First-principles data

Q: What does r2SCAN+rVV10//rev-vdW-DF2 give for the reaction Ir(acac)3* → Ir(CH3C(O)CC(CH3)O)(acac)2* + H* on Ir(111) precovered with 3.7 CH3 per nm² (1.61 nm² cell, acac: acetylacetonate) (remark: the same calculation in rev-vdW-DF2 missed its lab check on clean surfaces' barriers; any barrier to entering the layer is left out)?
A: The saddle-point energy with respect to the gaseous reactant is -1.95 eV.

Task: estimate the RPBE//rev-vdW-DF2 result for dissociation of adsorbed Si2Cl6 into 2 SiCl3* on Si-terminated tetragonal MoSi2(112) precovered with 12.1 F atoms nm⁻² (1.24 nm² cell) (remark: the surface itself rearranges; may include a further rebuilding of the surface; only an estimate, as no saddle converged).
Answer: saddle-point energy with respect to the gaseous reactant 2.92 eV